At the PBEsol level, tetragonal intermetallic MnNi6Cd (P4/mmm) shows a magnetic moment of 0.68 μB/atom.
According to PBEsol, tetragonal lanthanum manganese platinum germanide LaMnPtGe2 (I-4m2) (biaxially strained by -3% in the (001) plane) has a strain normal to the (001) plane of 3.153 %.
According to PET-OMat-S (machine-learned potential), tetragonal intermetallic ScZr4TiSn4 (P4/m) has an elastic constant C44 of 77.61 GPa, a Poisson's ratio (Hill average) of 0.259, a longitudinal speed of sound in a polycrystal of 5.051 km/s, a transverse speed of sound in a polycrystal of 2.880 km/s and an elastic Debye temperature of 336.9 K.
At the r2SCAN level, ZrTiNi2Ge4 (P4mm) shows a formation energy of -0.52 eV/atom.
At the PBEsol level, orthorhombic calcium vanadium oxide CaV2O4 (Cmcm) (remark: not the ground state; doubtful) shows a formation energy of -2.57 eV/atom.
According to PBEsol, orthorhombic intermetallic Ag4Co (Ibam) (+0.75% [100] uniaxial strain) has a longest distance from Ag to its first shell of neighbours of 3.273 Å and a mean transverse strain of -0.297 %.
At the PBEsol level, rhombohedral CdZn5S4Te2 (R3) shows a volume of 22.9 Å³/atom.
At the SCAN0 level, rhombohedral thallium lithium bismuth chloride TlLi2BiCl6 (R-3) (at a pressure of 2 GPa) shows a calculated smallest direct gap of 4.900 eV.
According to PBEsol, monoclinic gold tin bismuth antimonide Au4Sn2BiSb (P2) has a density of 12.16 g/cm³, a mean distance to the nearest neighbour of 2.811 Å, a lattice constant a of 6.844 Å, a lattice constant b of 8.223 Å, a lattice constant c of 7.008 Å and a β of the conventional cell of 110.2 °.
According to optB88-vdW, trigonal silicon dioxide (SiO2) (P-3m1) has a bulk modulus of 104 GPa. Experiment gives SiO2 (amorphous) a bulk modulus of 36 GPa (293 K, vitreous silica aged at 1000 C).
At the HSEsol level, rhombohedral sodium holmium oxide NaHoO2 (R-3m) shows a magnetic moment of 1.00 μB/atom.
At the PET-OMat-S (machine-learned potential) level, TaRu3 (Pm-3m) shows a bulk modulus of 257 GPa.
At the r2SCAN level, alpha-Ga4GeO8 shows a shortest distance from O to its first shell of neighbours of 1.826 Å and a longest distance from O to its first shell of neighbours of 2.081 Å.
At the PBEsol level, rhombohedral intermetallic Ta7Li6 (R-3m) shows a formation energy of 0.46 eV/atom.
At the PBEsol level, tetragonal intermetallic Sc3CoPt2 (P4/mmm) (biaxially strained by +0.75% in the (001) plane) (remark: doubtful) shows a spin polarisation near the Fermi level of -6.07 % and a largest spin moment on one atom of 0.579 μB.
According to r2SCAN, orthorhombic LaHfNO2 (Pmma) (at a pressure of 2.5 GPa) has an electron effective mass of 0.55 m_e.
At the PET-OMAD-S (machine-learned potential) level, monoclinic SnCdSSe (P2/m) shows a volume of 23.0 Å³/atom.
At the LDA level, rhombohedral intermetallic CoAg (R-3m) (FM spin arrangement) shows a density of states within about 0.4 eV of the Fermi level of 1.208 states/eV per atom, a spin polarisation near the Fermi level of -73.80 % and a largest spin moment on one atom of 1.683 μB.
According to PBEsol, hexagonal intermetallic PtCo7 (P-6m2) has a formation energy of -0.02 eV/atom.
According to optB88-vdW, hexagonal yttrium cobalt aluminum boride Y2Co6Al3B (P-6m2) (remark: doubtful) has a largest spin moment on one atom of 0.000 μB.
According to PET-MAD-S 1.6 (machine-learned potential), TaMoCN (P3m1) (P3m1 order with 19% unlike pairs) has a shear modulus (Hill average) of 170.1 GPa, a Young's modulus (Hill average) of 425.9 GPa, an elastic constant C11 of 470.6 GPa, an elastic constant C12 of 148.8 GPa, an elastic constant C13 of 198.1 GPa and an elastic constant C33 of 564.5 GPa.
According to MACE-MPA-0 (machine-learned potential), Ni4Ru5Cu (P4/mmm) has a formation energy of 0.22 eV/atom.
At the PBEsol level, NiCu5Pd3 (Imm2) shows a volume of 12.4 Å³/atom.
According to r2SCAN, cubic intermetallic Hf3Ru (Pm-3n) has a reflectance at 589 nm of 63.42 %, a refractive index at 589 nm of 4.232, an extinction coefficient at 589 nm of 4.348, a refractive index at 193 nm of 1.875 and an extinction coefficient at 193 nm of 2.034.